{"formula": "perovskite VMnO3", "sg": "Pnma, orthorhombic", "xc": "r²SCAN+U", "bulk modulus K [GPa]": 198}
{"formula": "Ruddlesden-Popper Fe3Sr4O10", "xc": "r²SCAN+U", "bulk modulus K [GPa]": 145}